Computed values

Compound, Space group, Method, Energy of formation [eV/atom]
ordered In₀.₅Ga₀.₅S, P6̄m2, LDA, -0.74